First-principles data

HISS gives Sc_Hf near the a-HfO2/a-InGaZn4O7 interface (a-HfO2 side, 0.7 Å from interface 1, site with 5 O nearest neighbors) (remark: one site in one model; a metastable level in HSE06; the same calculation in HSE06 missed its lab check) a defect level (0/-1) above E_V of a-InGaZn4O7 of 1.96 eV.
rev-vdW-DF2 gives the band of the antisymmetric N-H stretch of weakly hydrogen-bonded NH2 bonded to Hf and Si (one mode per cell) at the reacting site after the step N-H* + HfCl4 → N-HfCl3* + HCl on β-Si3N4(0001) with 6.0 NH2 and 6.0 NH per nm² (1.5 nm² cell) (remark: not checked against measurements; the product may have lower forms) an IR intensity per cell with the field normal to the surface of 11 km/mol.
ωB97M-V/SMD//B3LYP-D4 predicts that Ge–Ge bond rupture on H₂O attack in aqueous medium (germanium represented by the cluster Ge(OH)2F–GeH3) (in neat water with 3 additional explicit waters, associative route) (remark: this method missed its lab check; a structure keeps a stray imaginary mode) has a relative electronic energy of the product complex (separated reactants set to zero) of -15.5 kJ/mol.
r2SCAN+rVV10 predicts that acetic acid adsorbed on fluorinated monoclinic ZrO2(001), with 7.5 bridging F per nm² (non-dissociative adsorption, θ = 0.93 nm⁻²) (remark: not checked against measurements) has an adsorption energy (negative if bound) of -1.58 eV.
harmonic transition-state theory on RPBE//rev-vdW-DF2 predicts that the reaction TiBr4* + SiH3* → TiBr3* + SiH3Br* on Si/Ti-terminated C54-TiSi2(131) (axes a < b < c) (remark: a lower path, on which other bonds change too, may exist) has a log10 of the site-normalized forward rate constant in s⁻¹ at unit coverages, 200 °C of 2.5, a log10 of the site-normalized forward rate constant in s⁻¹ at unit coverages, 300 °C of 4.3, a log10 of the site-normalized forward rate constant in s⁻¹ at unit coverages, 400 °C of 5.6 and a common logarithm of the rate constant of the back reaction in s⁻¹ per site, at 300 °C and unit coverages of 2.8.
r2SCAN on r2SCAN+rVV10 geometries predicts that a Si atom (in C5H16NSi2; bonded to N and 3 C) of reacted SiMe3(NHSiMe3) (split into C5H16NSi2 (on Pt) and CH3 (on Pt)) on bare Pt(111) surface (at a coverage of 0.94/nm²) (remark: other products may be lower) has a Si Bader charge (ground state) of 2.85 e, a q_Bader(Si) with the core hole (hole charge included) of 2.11 e and a Bader electrons gained by the adsorbate upon core-hole creation (overestimates the charge transfer) of 0.52.
LAK on r2SCAN geometries gives an In atom (neighbours O at 2.09, 2.12, 2.14 and 2.19 Å; H at 2.35 Å; nearest metal Zn at 3.11 Å; 2.16 Å from the defect) at an O vacancy holding one H (charge 0; as H on metal; the missing O was bonded to 2 In and 1 Zn; nearest metals In at 2.1 Å, In at 2.2 Å, Zn at 2.8 Å, In at 3.5 Å and Zn at 3.7 Å) in amorphous In-Zn oxide (In:Zn = 2:1) (remark: not checked against measurements; a learned potential made the glass; it may ionize in a larger cell; the isotropic part lacks core polarization; this form is never the stable one in HSE06) an A_iso(¹¹⁵In) of 123 MHz, a smallest-magnitude principal value of the ¹¹⁵In hyperfine tensor of 118 MHz, a ¹¹⁵In hyperfine interaction along the principal axis of second-strongest coupling of 118 MHz and a principal ¹¹⁵In hyperfine coupling constant of greatest magnitude of 134 MHz.
rev-vdW-DF2 predicts that the reaction (CH3)2NNH2* → N(CH3)2* + NH2* on Ir(111) precovered with 1.9 (Cp) per nm² (1.61 nm² cell) (remark: this method missed its lab check on clean surfaces' barriers; the layer has a lower arrangement that the search missed) has a forward barrier E_a,fwd, referenced to the adsorbed reactant of 0.23 eV.
r2SCAN on HSE06 geometries gives Zn on Al's site next to Zr on Al's site in wurtzite AlN (P63mc) (charge -1, spin 1/2, about Cs symmetry, nucleus: Zn with 4 N at 1.99 to 2.06 Å, part of the defect, 2.87 Å from the atom with the most spin) (remark: the sign means little, as η is near 1) a zinc-67 nuclear quadrupole coupling constant (NQCC) of -14.0 MHz.
PBEsol (partly with r2SCAN force constants) + T-matrix and Boltzmann transport predicts that the Si_O defect in bixbyite indium oxide (q = +4, Si relaxed into a vacancy–Si_i-like complex, phonon–electron scattering omitted, n_def = 1 × 10^20 cm^-3) (remark: the same calculation in r2SCAN missed its lab check on dopants that give free carriers) has a LTC at 300 K with the defect modelled solely by its mass difference ΔM of 12.8 W/mK.
ωB97M-V//ωB97X-D3(BJ) gives the pre-reaction complex of the gas-phase ligand exchange Pt(CH3)2F4 + Al(CH3)3 → Pt(CH3)3F3 + Al(CH3)2F (spin multiplicity 1) (remark: not checked against measurements) an enthalpy relative to the separated reactants at 298 K of -80.0 kJ/mol.
r2SCAN predicts that the Na_Si defect in zinc-blende GeSi (ordered approximant, zero net defect charge, unpaired electrons: 1) (remark: rough, as its spin state depends on the k-points) has a distance of the sodium atom from its nominal lattice position of 0.48 Å.